First-principles data

1. Zn4SiGeO8 (F-43m): PBEsol+U (remark: doubtful: it includes the strain energy of another functional's geometry) mixing energy relative to Zn2GeO4 and Zn2SiO4 in the Fd-3m structure 3.865 meV atom⁻¹